formula  space group  method  number of electrons in occupied 2p states per F atom  F 2p-band center vs. VBM (occupied states) [eV]
triclinic KNaAmF$_6$  P-1, No. 2  r2SCAN  5.6  -2.66